According to PBEsol, AgAu3Al4O8 (space group #166) has a formation enthalpy of -2.0 eV/atom.
At the HSE06 level, Sc6Bi2SbS3 (space group #12) (on the lattice of Sc6Bi2SbSe3) shows an electronic density of states near the Fermi level (within about 0.4 eV) of 0.408 states/eV per atom.